| crystal | space group | theory | result |
|---|---|---|---|
| cubic F₆In₂MnZn | Fm3̄m, #225 | r²SCAN+U | electron density of states mass 0.50 m_e; effective density of conduction states at 300 K 9e+18 per cm³; distance to the next conduction band of its spin 0.19 eV; hole mass 1.7 m_e; hole density of states mass 4.2 m_e; effective density of valence states at 300 K 2.1e+20 per cm³ |
| triclinic C₂₂H₂₆N₄O₂S₂ | P1̄, #2 | r²SCAN+rVV10 | electron density of states mass 6.8 m_e; effective density of conduction states at 300 K 4.4e+20 per cm³; distance to the next conduction band 0.02 eV; hole mass 34 m_e; hole density of states mass 12 m_e; effective density of valence states at 300 K 1.1e+21 per cm³ |
| orthorhombic MgMnO₃ | Pnma, #62 | r²SCAN+U | electron density of states mass 1.1 m_e; effective density of conduction states at 300 K 3e+19 per cm³; distance to the next conduction band of its spin 0.55 eV; hole mass 2.0 m_e; hole density of states mass 2.8 m_e; effective density of valence states at 300 K 1.2e+20 per cm³ |
| orthorhombic CrInO₄ | Cmcm, #63 | r²SCAN+U | electron density of states mass 11 m_e; effective density of conduction states at 300 K 8.8e+20 per cm³; distance to the next conduction band of its spin 0.81 eV; hole mass 6.1 m_e; hole density of states mass 11 m_e; effective density of valence states at 300 K 9.4e+20 per cm³ |
| trigonal LaO₉Pu₂Rb₃ | P3m1, #156 | DFT (r2SCAN) | electron density of states mass 22 m_e; effective density of conduction states at 300 K 2.5e+21 per cm³; distance to the next conduction band of its spin 0.00 eV; distance to the conduction bottom of the other spin 0.02 eV; hole mass 18 m_e; hole density of states mass 11 m_e |
| triclinic C₁₁H₁₄ClNO | P1̄, #2 | r²SCAN+rVV10 | electron density of states mass 3.4 m_e; effective density of conduction states at 300 K 1.6e+20 per cm³; distance to the next conduction band 0.14 eV; hole mass 5.8 m_e; hole density of states mass 5.5 m_e; effective density of valence states at 300 K 3.2e+20 per cm³ |
| orthorhombic AlLi₅O₄ | Pbca, #61 | DFT (r2SCAN) | electron density of states mass 0.60 m_e; effective density of conduction states at 300 K 1.2e+19 per cm³; distance to the next conduction band 0.90 eV; hole mass 14 m_e; hole density of states mass 14 m_e; effective density of valence states at 300 K 1.3e+21 per cm³ |
| trigonal BaBiIO₆ | P312, #149 | DFT (r2SCAN) | electron density of states mass 4.0 m_e; effective density of conduction states at 300 K 2e+20 per cm³; distance to the next conduction band 0.32 eV; hole mass 4.2 m_e; hole density of states mass 5.4 m_e; effective density of valence states at 300 K 3.1e+20 per cm³ |